Calculated properties

Q: What does ωB97X-D3(BJ) give for the gas-phase protonolysis TS for SiHCl3 + CH3C(O)OH → SiCl3OC(CH3)(O) + H2 (on the singlet potential energy surface)?
A: The magnitude of ν_imag is 824 cm^-1, the additional inter-reactant Si–H bond distance is 2.25 angstrom, the Mayer bond order of the extra silicon–hydrogen bond connecting the two reactant fragments is 0.13 and the net Hirshfeld charge on the first reactant moiety is -0.21 e.

Q: What does ωB97X-D3(BJ) give for the transition state of the gas-phase oxygen transfer Ir(EtCp)(CO) + N2O → IrO(EtCp)(CO) + N2 (triplet pathway)?
A: The magnitude of ν_imag is 342 cm^-1, the additional inter-reactant Ir–N bond distance is 2.38 angstrom, the Mayer bond order of the extra iridium–nitrogen bond connecting the two reactant fragments is 0.33, the net Hirshfeld charge on the first reactant moiety is 0.38 e and the net unpaired spin population on the atoms from the first reactant is 1.06.

Q: What does ωB97X-D3(BJ) give for the transition state for gas-phase ligand exchange between MoO2Br2 and SiCl(CH3)3 to give MoO2BrCl and SiBr(CH3)3 (on the singlet potential energy surface)?
A: The magnitude of ν_imag is 146 cm^-1 and the net Hirshfeld charge on the first reactant moiety is -0.09 e.

Q: What does ωB97X-D3(BJ) give for the transition state of the gas-phase abstraction Ru(cymene)(tmm) + F → Ru(cyclo[C(CH(CH3)2)CHCHC(CH2)CHCH])(tmm) + HF (doublet path; cymene: p-cymene, tmm: trimethylenemethane)?
A: The magnitude of ν_imag is 1257 cm^-1, the additional inter-reactant Ru–F bond distance is 2.70 angstrom, the Mayer bond order of the extra ruthenium–fluorine bond connecting the two reactant fragments is 0.19, the net Hirshfeld charge on the first reactant moiety is 0.33 e and the net unpaired spin population on the atoms from the first reactant is 0.92.

Task: estimate the ωB97X-D3(BJ) result for the transition state of the gas-phase ligand exchange Rh(Me-amd)(CO)2 + GeH4 → RhH(CO)2 + GeH3N(C(CH3)(NCH3))(CH3) (singlet path; Me-amd: N,N'-dimethylacetamidinate).
Answer: magnitude of ν_imag 37 cm^-1, additional inter-reactant Rh–Ge bond distance 2.80 angstrom, Mayer bond order of the extra rhodium–germanium bond connecting the two reactant fragments 0.26 and net Hirshfeld charge on the first reactant moiety -0.03 e

Task: estimate the ωB97X-D3(BJ) result for the activated complex of the gas-phase reaction in which SiH2Cl2 silylates MoO2I2 to yield MoO2(SiHCl2)I and HI (on the singlet potential energy surface).
Answer: magnitude of ν_imag 253 cm^-1, additional inter-reactant Mo–H bond distance 2.06 angstrom, Mayer bond order of the extra molybdenum–hydrogen bond connecting the two reactant fragments 0.19 and net Hirshfeld charge on the first reactant moiety -0.03 e

Task: estimate the ωB97X-D3(BJ) result for the gas-phase protonolysis TS for Ta(CH3O)2(CH3)Cl2 + CH3OH → Ta(CH3O)3Cl2 + CH4 (on the singlet potential energy surface).
Answer: magnitude of ν_imag 1342 cm^-1, additional inter-reactant Ta–H bond distance 2.06 angstrom, Mayer bond order of the extra tantalum–hydrogen bond connecting the two reactant fragments 0.14 and net Hirshfeld charge on the first reactant moiety 0.00 e

Task: estimate the ωB97X-D3(BJ) result for the transition state of the gas-phase protolysis MoO2I2 + (CH3)3CNH2 → MoO2((CH3)3CNH)I + HI (on the singlet potential energy surface).
Answer: magnitude of ν_imag 907 cm^-1 and net Hirshfeld charge on the first reactant moiety -0.18 e

Q: What does ωB97X-D3(BJ) give for the transition state of the gas-phase protolysis HfCl2I2 + HI → HfClI3 + HCl (singlet path)?
A: The magnitude of ν_imag is 474 cm^-1 and the net Hirshfeld charge on the first reactant moiety is -0.06 e.

Q: What does ωB97X-D3(BJ) give for the transition state of the gas-phase protolysis Ir(acac)(cod) + (CH3)2NNH2 → Ir(CH3N(CH3)NH)(cod) + Hacac (singlet path; Hacac: acetylacetone (enol), acac: acetylacetonate, cod: 1,5-cyclooctadiene)?
A: The magnitude of ν_imag is 141 cm^-1 and the net Hirshfeld charge on the first reactant moiety is 0.06 e.

Task: estimate the ωB97X-D3(BJ) result for the transition state of the gas-phase protolysis Ta(NH2)Cl4 + NH3 → Ta(NH2)2Cl3 + HCl (singlet path).
Answer: magnitude of ν_imag 72 cm^-1 and net Hirshfeld charge on the first reactant moiety 0.00 e

Q: What does ωB97X-D3(BJ) give for the transition state of the gas-phase ligand exchange Cu(iPr-amd) + SiCl4 → CuCl + SiCl3N(C(CH3)(NCH(CH3)2))(CH(CH3)2) (singlet path; iPr-amd: N,N'-diisopropylacetamidinate)?
A: The magnitude of ν_imag is 132 cm^-1 and the net Hirshfeld charge on the first reactant moiety is -0.03 e.

Q: What does ωB97X-D3(BJ) give for the transition state of the gas-phase oxidative addition Rh(acac) + HF → RhH(acac)F (singlet path; acac: acetylacetonate)?
A: The magnitude of ν_imag is 1069 cm^-1 and the net Hirshfeld charge on the first reactant moiety is 0.22 e.

Q: What does ωB97X-D3(BJ) give for the gas-phase protonolysis TS for NbHCl4 + H2 → NbH2Cl3 + HCl (on the singlet potential energy surface)?
A: The magnitude of ν_imag is 457 cm^-1, the additional inter-reactant Nb–H bond distance is 2.15 angstrom, the Mayer bond order of the extra niobium–hydrogen bond connecting the two reactant fragments is 0.16 and the net Hirshfeld charge on the first reactant moiety is -0.01 e.

Q: What does ωB97X-D3(BJ) give for the transition state for gas-phase ligand exchange between SnH3Cl and BH3 to give SnH4 and BH2Cl (on the singlet potential energy surface)?
A: The magnitude of ν_imag is 211 cm^-1, the additional inter-reactant Sn–B bond distance is 2.59 angstrom, the Mayer bond order of the extra tin–boron bond connecting the two reactant fragments is 0.21 and the net Hirshfeld charge on the first reactant moiety is 0.23 e.

Task: estimate the ωB97X-D3(BJ) result for the transition state of the gas-phase ligand exchange TaBr5 + BCl3 → TaBr4Cl + BBrCl2 (singlet path, step 2 of 2).
Answer: magnitude of ν_imag 166 cm^-1 and net Hirshfeld charge on the first reactant moiety 0.10 e